Task: estimate the GGA-PBEsol result for a (100)-oriented surface of ThCr2Si2-type Fe2TbGe2 (7.9 Å film).
Answer: density of states within about 0.2 eV of the Fermi energy 1.933 states/eV per atom, spin polarization ratio near the Fermi energy -69.71 % and maximum spin magnetic moment on a single atom 5.829 Bohr magnetons

Q: What does DFT-LDA give for a (100)-oriented CrB-type vanadium monoboride surface [Cmcm, no. 63] (t$_{film}$ = 7.5 Å)?
A: The electron work function is 4.40 eV.

Task: estimate the r²SCAN result for Sr$_{8}$TeSe$_{3}$H$_{8}$ [C2/m, no. 12].
Answer: electron band mass 0.45 m₀

Task: estimate the GGA-PBEsol result for Sc3Rh2PdGa3 [P-62m].
Answer: formation energy from the elements -0.88 eV per atom

Task: estimate the HSE result for ZrMnIn$_{3}$ [P2/m, no. 10] (remark: not the ground state).
Answer: formation energy from the elements -0.19 eV per atom

Q: What does GGA-PBEsol give for the (100) facet of Ni$_{3}$B (trinickel boride) [I-4, no. 82] (t$_{film}$ = 8.3 Å)?
A: The electron work function is 4.94 eV.

Q: What does HSE give for the (10-10) surface of AuCu5 [P-62m] (11.7 Å film)?
A: The calculated E$_{gap}$ is 0.00 eV.

Q: What does vdW-DF give for Co$_{4}$NiCu [P3m1, no. 156] (remark: doubtful: it includes the strain energy of another functional's geometry)?
A: The formation energy from the elements is 0.11 eV per atom.

Q: What does HSE give for Nb-site Ga in Cu$_{3}$Nb$_{2}$O$_{8}$ [P-1, no. 2] (1 in every 4 substituted) (remark: not the ground state)?
A: The cell parameter a is 5.230 Å, the length of lattice vector b is 5.345 Å, the c is 6.119 Å, the average distance from the dopant site to its 6 nearest neighbors is 2.186 Å and the change in cell volume per atom is -0.877 %.

Task: estimate the HSE result for As-site Si in zinc-blende indium monoarsenide (1 in every 16 substituted).
Answer: maximum spin magnetic moment on a single atom 0.131 Bohr magnetons

Q: What does HLE17 give for Mg-site Ga in MgCN$_{2}$ (magnesium carbodiimide) [R-3m, no. 166] (x_Ga = 6.25%)?
A: The net spin magnetisation per cell is 0.991 Bohr magnetons and the maximum spin magnetic moment on a single atom is 0.412 Bohr magnetons.

Q: What does GGA-PBEsol give for ZrAsS [Immm, no. 71]?
A: The wavenumber of the lowest-lying optical phonon at the Brillouin zone centre (negative if imaginary) is 109.9 1/cm.

Task: estimate the r²SCAN result for a neutral Ac vacancy in Na2AcYSe4 [P2/m] (32-atom cell).
Answer: calculated largest energy gap near the Fermi level 2.175 eV and calculated energy separation between the highest filled and lowest empty states 0.000 eV

Task: estimate the r²SCAN result for Sc4CNS2 [P2/m].
Answer: cell parameter a 5.915 Å, length of lattice vector b 3.419 Å, c 6.185 Å, D$_{calc}$ 3.782 g/cc, mean NN distance 2.385 Å and mean S–neighbor distance (6 nearest neighbors) 2.616 Å

Task: estimate the GGA-PBEsol result for neutral interstitial Ar in Sc$_{2}$AsSe [P4/mmm, no. 123] (32-atom cell, chemical potentials of the pure elements).
Answer: E$_{f}$ 7.62 eV

Q: What does WC give for a neutral Se vacancy in a sheet of HfSeHBr (36-atom cell) (remark: doubtful)?
A: The ionization energy is 5.11 eV.

Task: estimate the HSEsol result for a neutral Sb-on-Pd antisite (site 1 of 3) in Ba2MgPd4Sb3 [P-4m2] (40-atom cell).
Answer: density of states within about 0.4 eV of the Fermi energy 0.337 states/eV per atom

Q: What does HSE give for a (10-10)-oriented Ca$_{2}$Cu$_{3}$Zn surface [P6$_{3}$/mmc, no. 194] (t$_{film}$ = 13.8 Å)?
A: The electron work function is 2.55 eV.

Q: What does DFT-LDA give for Tl$_{5}$InS$_{4}$ [C2/m, no. 12]?
A: The calculated E$_{gap}$ is 0.36 eV.

Task: estimate the MS0 result for a (100)-oriented RuRh$_{8}$ surface [I4/mmm, no. 139] (t$_{film}$ = 16.0 Å).
Answer: calculated E$_{gap}$ 0.00 eV

Task: estimate the vdW-DF-cx result for the (110) surface of HfCu2 [I4/mmm] (11.5 Å film).
Answer: calculated E$_{gap}$ 0.00 eV

Task: estimate the r2SCAN+D3(BJ)+SOC result for the (110) surface of Zr2Ta2Rh [I4/mmm] (9.4 Å film).
Answer: electron work function 4.21 eV

Task: estimate the GGA-PBEsol result for a (010)-oriented Mn$_{3}$Ru$_{2}$CoAs$_{3}$ surface [Amm2, no. 38] (t$_{film}$ = 16.5 Å).
Answer: magnetic moment per atom 1.27 μB per atom

Q: What does r²SCAN give for I-site W (site 2 of 4) in NaAuI$_{4}$O$_{12}$ [P1, no. 1] (1 in every 8 substituted) (remark: doubtful: two programs disagree under PBEsol)?
A: The substitution energy is -5.97 eV.

Q: What does r²SCAN give for V$_{5}$Al [Cmmm, no. 65]?
A: The density of states within about 0.2 eV of the Fermi energy is 0.891 states/eV per atom.

Q: What does GGA-PBEsol give for Sr$_{2}$IrAuIn$_{4}$ [Amm2, no. 38]?
A: The density of states within about 0.2 eV of the Fermi energy is 0.498 states/eV per atom, the Hill shear modulus is 28.31 GPa, the modulus of elasticity (Hill average) is 73.13 GPa, the Poisson's ratio ν$_{H}$ in the Hill approximation is 0.291, the aggregate compressional wave velocity V$_{P}$ is 3.308 km s⁻¹ and the polycrystalline transverse sound velocity is 1.795 km s⁻¹.

Task: estimate the PET-OMat-S (machine-learned potential) result for Y2CoNiSn [Pm].
Answer: atomic volume 20.3 Å3/atom

Task: estimate the optB88-vdW result for a (100)-oriented SrMgPd surface [Pnma, no. 62] (t$_{film}$ = 7.5 Å).
Answer: density of states within about 0.2 eV of the Fermi energy 0.413 states/eV per atom

Task: estimate the PET-MAD-S 1.6 (machine-learned potential) result for a (010)-oriented PtPdSi$_{2}$ surface [Pmc2$_{1}$, no. 26] (t$_{film}$ = 6.0 Å).
Answer: surface energy σ 2.01 J/m^2

Q: What does HISS give for FeIr2Ni8 [C2/m]?
A: The density of states within about 0.4 eV of the Fermi energy is 0.299 states/eV per atom, the spin polarization ratio near the Fermi energy is -25.95 % and the maximum spin magnetic moment on a single atom is 3.495 Bohr magnetons.

Q: What does r²SCAN give for the (11-20) surface of GaAl2As3 [P3m1] (4.0 Å film)?
A: The E$_{vac}$ − E$_{CBM}$ is 3.62 eV.

Task: estimate the DFT-LDA result for HfPt$_{4}$S$_{2}$Se$_{8}$ [Cm, no. 8].
Answer: density of states within about 0.4 eV of the Fermi energy 0.149 states/eV per atom